First-principles data

Experimentally, MoO3 (orthorhombic MoO3 type, Pnma) has a formation enthalpy of -180.3 kcal/mol (298 K). We ran r2SCAN+rVV10 on MoO3 (space group P-1) (no spin) and found that its ΔH_f is -2.04 eV/atom.
When rhombohedral LaLi5Ge2 (space group No. 166) is calculated with r2SCAN+rVV10, the ΔH_f is -0.47 eV/atom.